Compound	Functional	Remark	ΔE_hop, easy direction [eV]	Exchange diffusion barrier with a surface atom [eV]
a single W adatom on two layers of pseudomorphic Zn on Cu(100)	PBEsol	not checked against measurements; the search for paths was incomplete; a lower site may have been missed; the adatom is metastable, as it's lower once it enters or rearranges the surface; it may sink or react before it hops; a saddle lies slightly off the traced path; the adatom is partly embedded, or the surface buckles under it; probably depends on the cell's size; functionals disagree on its spin; the added element's arrangement is assumed	0.509	0.005